DFT results

tungsten mononitride (0001) on top of gadolinium orthogallate (100) was studied in r2SCAN+rVV10 (remark: this method failed a lab check: work of separation), where its work of separation equals 2.63 J/m².
Within r2SCAN+rVV10 with HSE06 band edges, rhombohedral indium monoselenide (0001) on an yttrium orthosilicate (10-1) substrate is found to have a valence offset (film less substrate) of 2.03 eV and a conduction offset (film less substrate) of -3.41 eV.
aluminum(110) on top of copper zinc silicon sulfide (010) was studied in r2SCAN+rVV10 (remark: this method failed a lab check: work of separation), where its work of separation equals 0.829 J/m².
Within HSE06 + spin-orbit coupling, indium arsenide/In0.75Ga0.25As on a (001) In0.75Al0.25As substrate is found to have an electron barrier from the first layer into the second of 0.0278 eV, a hole barrier from the first layer into the second of 0.0722 eV, a computed first layer's gap of 0.316 eV and a computed second layer's gap of 0.415 eV.
Within r2SCAN+rVV10, Ir3Ge7(110) on top of cubic cadmium sulfide (110) is found to have a shortest distance across of 2.39 Å and an interface dipole of 0.0924 eV.
Within DFT (r2SCAN), MgWRh2 [Fm-3m] is found to have a largest atomic moment of 0.46 μB, a magnetisation of 0.27 T, a size of the spin polarisation at Fermi level of 28 % and a lead of parallel spins over the best other order of 5 meV per magnetic atom.
Within r2SCAN+rVV10 with HSE06 band edges, strontium fluoride (111) on a SrMg2Bi2(0001) substrate is found to have a valence offset (film less substrate) of -6.60 eV and a conduction offset (film less substrate) of 1.90 eV.
Th2N2Te(101) on top of Cu2CdSiSe4(010) was studied in r2SCAN+rVV10, where its work of separation equals 1.01 J/m², its shortest distance across equals 1.86 Å and its interface dipole equals -2.23 eV.
Within r2SCAN+rVV10, Pm-3m TmTl(100) on P4/nmm WO3(001) (remark: this method failed a lab check: work of separation) is found to have a work of separation of 4.41 J/m².
Within DFT (r2SCAN), the (001) surface of Zr2Nb2C3 [C2/m] is found to have a work function of 3.58 eV.
silver(111) on top of gold(III) oxide (010) was studied in r2SCAN+rVV10 (remark: this method failed a lab check: work of separation), where its work of separation equals 2.36 J/m².
chromium tribromide (0001) on top of hexagonal molybdenum disulfide (0001) was studied in r2SCAN+rVV10, where its work of separation equals 0.258 J/m², its shortest distance across equals 3.56 Å and its interface dipole equals -0.0444 eV.
Within r2SCAN+rVV10, Mo0.75W0.25Te2/platinum diselenide bilayer is found to have a binding energy of 16.2 meV/Å², a spacing of 3.66 Å and an interface dipole of -0.190 eV.
Within r2SCAN+rVV10, TbZn(111) on top of tin disulfide (0001) (remark: this method failed a lab check: work of separation) is found to have a work of separation of 4.32 J/m².
Within DFT (r2SCAN), MnNi7 [Fm-3m] is found to have a largest atomic moment of 3.51 μB, a magnetisation of 1.15 T, a size of the spin polarisation at Fermi level of 67 % and a lead of parallel spins over the best other order of 87 meV per magnetic atom.
Within r2SCAN+rVV10 with HSE06 band edges, tin diselenide monolayer in contact with tantalum(110) (remark: the sheet didn't stay whole; this method failed a lab check: a barrier's change between two contacts, against spectra) is found to have an electron barrier of 0.625 eV and a hole barrier of 0.810 eV.